First-principles data

At the HSE06-D3(BJ)//r2SCAN+rVV10 level, the reaction O-InMe2* + tBuOH → O-InMe(OtBu)* + CH4 (co-reactant's ligand exchange; following O-H* + InMe3 → O-InMe2* + CH4; the grafted In is bonded to one O and one OH of the surface) on α-cristobalite SiO2(101) slab with 4.9 single Si–OH groups per square nanometer of surface (cell area 1.63 nm²) (remark: not checked against measurements) shows an energy change on reactant adsorption (adsorbed minus separated) of -1.06 eV, an energy of reaction ΔEr (reactants and products both separated) of -1.04 eV, a reaction energy ΔE from non-interacting reactants to adsorbed products, desorption not included of -1.22 eV and a desorption energy E_des of the gaseous product of 0.18 eV.